Calculated properties

dried a-SiO₂ substrate with strained Si exposed at the surface and free OH at 1.4 groups/nm², MoCl5 adsorbed, 1.45 nm² supercell, gas pressure 10 Pa / transition-state theory on optB88-vdW//r2SCAN+rVV10 (remark: not checked against measurements; one patch of a glass that a learned potential made; the slab has a lower form) / log10(θ) at adsorption-desorption equilibrium for the intact molecule, 250 °C, reactions ignored -5.3
clean W(110), tetrakis(dimethylamido)molybdenum adsorbed, 1.13 nm² supercell, gas pressure 10 Pa / transition-state theory on rev-vdW-DF2//r2SCAN+rVV10 (remark: this method missed its lab check on desorption; a lower, reacted state exists; the adsorbed molecule has a nearly broken bond) / log10(θ) at adsorption-desorption equilibrium for the intact molecule, 250 °C, reactions ignored 0.0
a-TiO₂ with an OH site density of 4.1 sites/nm², tetrakis(dimethylamido)titanium adsorbed on a full inhibitor layer of aniline (bound by aniline + OH* → C6H6N* + H2O; 2.7 per nm²), 1.46 nm² supercell, gas pressure 10 Pa / transition-state theory on rev-vdW-DF2//r2SCAN+rVV10 (remark: not checked against measurements; it binds more strongly between the inhibitors; one patch of a glass that a learned potential made; rates may be too high at low temperature; with estimated vibrations) / log10(θ) at adsorption-desorption equilibrium for the intact molecule, 250 °C, reactions ignored -5.8
a-Al₂O₃ with an OH site density of 7.2 sites/nm², tetrakis(dimethylamido)hafnium adsorbed on a full inhibitor layer of bis(dimethylamino)dimethylsilane (bound by SiMe2(NMe2)2 + H* → SiC4H12N* + C2H7N; 1.8 per nm²), less one molecule per cell,, 1.11 nm² supercell, gas pressure 10 Pa / transition-state theory on ωB97M-V//r2SCAN+rVV10 (remark: not checked against measurements; crowded by its periodic images; one patch of a glass that a learned potential made; the slab has a lower form; with estimated vibrations) / log10(θ) at adsorption-desorption equilibrium for the intact molecule, 250 °C, reactions ignored -3.9
a-HfO₂ with an OH site density of 6.7 sites/nm², tetrakis(dimethylamido)hafnium adsorbed on a full inhibitor layer of CF3COOH (bound by CF3COOH + OH* → C2O2F3* + H2O; 4.2 per nm²), less one molecule per cell,, 1.19 nm² supercell, gas pressure 10 Pa / transition-state theory on ωB97M-V//r2SCAN+rVV10 (remark: not checked against measurements; one patch of a glass that a learned potential made; with estimated vibrations) / log10(θ) at adsorption-desorption equilibrium for the intact molecule, 250 °C, reactions ignored -6.3
amorphous Si3N4 with 4.3 NH2 and 4.3 NH per nm², methanethiol adsorbed, 1.16 nm² cell, gas at 10 Pa / transition-state theory on optB88-vdW//r2SCAN+rVV10 (remark: not checked against measurements; one patch of a glass that a learned potential made; the slab has a lower form) / log10(θ) at adsorption-desorption equilibrium for the intact molecule, 250 °C, reactions ignored -6.0
bare TiN(100), MoF6 adsorbed on a full inhibitor layer of pyridine (bound by pyridine → C5H4N* + ½ H2; 4.5 per nm²), 1.78 nm² cell, gas at 10 Pa / transition-state theory on optB88-vdW//r2SCAN+rVV10 (remark: not checked against measurements; each molecule is taken to wait as the bound ion; its electronic state is in doubt; the adsorbed precursor is ionized, so this holds only at about one per cell; with estimated vibrations) / log10(θ) at adsorption-desorption equilibrium for the intact molecule, 400 °C, reactions ignored 0.0
clean Co(0001), MoOF4 adsorbed, 0.84 nm² supercell, gas pressure 10 Pa / transition-state theory on optB88-vdW//r2SCAN+rVV10 (remark: not checked against measurements; the adsorbed molecule has a nearly broken bond) / log10(θ) at adsorption-desorption equilibrium for the intact molecule, 250 °C, reactions ignored -2.0
clean Ru(0001), tricarbonyl(trimethylenemethane)ruthenium adsorbed on a full inhibitor layer of trichloro(propyl)silane (bound by Si(nPr)Cl3 → SiC3H7Cl* + 2 Cl*; 1.3 per nm²), 1.57 nm² supercell, gas pressure 10 Pa / transition-state theory on rev-vdW-DF2//r2SCAN+rVV10 (remark: not checked against measurements; the inhibitors move aside, over an unknown barrier; with estimated vibrations) / log10(θ) at adsorption-desorption equilibrium for the intact molecule, 250 °C, reactions ignored -3.3
wurtzite CoO(0001) with 5.7 bridging OH per nm² (a model of cobalt's native oxide), bis(ethylcyclopentadienyl)ruthenium adsorbed on a full inhibitor layer of aniline (bound by aniline + OH* → C6H6N* + H2O; 3.6 per nm²), 1.40 nm² cell, gas at 10 Pa / transition-state theory on HSE06-D3(BJ)//r2SCAN+rVV10 (remark: not checked against measurements; with estimated vibrations) / log10(θ) at adsorption-desorption equilibrium for the intact molecule, 250 °C, reactions ignored -6.9
hydroxylated monoclinic ZrO2(-111), with 4.5 bridging OH per nm², MoO2Cl2 adsorbed on a full inhibitor layer of trimethoxy(propyl)silane (bound by Si(nPr)(OMe)3 + H* → SiC5H13O2* + CH4O; 2.3 per nm²), 1.33 nm² cell, gas at 10 Pa / transition-state theory on r2SCAN+rVV10 (remark: not checked against measurements; with estimated vibrations) / log10(θ) at adsorption-desorption equilibrium for the intact molecule, 400 °C, reactions ignored -10.6
bare Mo(110), Mo(CO)6 adsorbed on a full inhibitor layer of methanethiol (bound by MeSH → CH3S* + ½ H2; 7.8 per nm²), 1.54 nm² cell, gas at 10 Pa / transition-state theory on optB88-vdW//r2SCAN+rVV10 (remark: not checked against measurements; with estimated vibrations) / log10(θ) at adsorption-desorption equilibrium for the intact molecule, 250 °C, reactions ignored -8.1
clean Cu(111), dichlorobis(cyclopentadienyl)hafnium adsorbed on a full inhibitor layer of acetylacetone (enol) (bound by Hacac → C5H7O2* + ½ H2; 2.7 per nm²), 1.48 nm² supercell, gas pressure 10 Pa / transition-state theory on r2SCAN+rVV10 (remark: not checked against measurements; the inhibitors move aside, over an unknown barrier; with estimated vibrations) / log10(θ) at adsorption-desorption equilibrium for the intact molecule, 250 °C, reactions ignored -6.6
AlN(0001), with NH2 on three in four of the top Al atoms and NH3 on the rest, carrying the product of Ru(tmm)(CO)3 → Ru(tmm)(CO)2* + CO, H2 adsorbed, 1.00 nm² cell, gas at 10 Pa / transition-state theory on HSE06-D3(BJ)//r2SCAN+rVV10 (remark: not checked against measurements; the polar slab has an unscreened field; the precursor's own reaction is doubtful) / log10(θ) at adsorption-desorption equilibrium for the intact molecule, 250 °C, reactions ignored -7.0
Cl/Si(100)-(2×1) at one Cl per dimer atom, GeH4 adsorbed, 1.18 nm² supercell, gas pressure 10 Pa / transition-state theory on ωB97M-V//r2SCAN+rVV10 (remark: not checked against measurements) / log10(θ) at adsorption-desorption equilibrium for the intact molecule, 250 °C, reactions ignored -8.3
clean (111) face of CoSi₂ exposing a Si-Co-Si triple layer, MoO2Cl2 adsorbed, 1.10 nm² supercell, gas pressure 10 Pa / transition-state theory on optB88-vdW//r2SCAN+rVV10 (remark: not checked against measurements; the adsorbed molecule has a nearly broken bond) / log10(θ) at adsorption-desorption equilibrium for the intact molecule, 250 °C, reactions ignored 0.0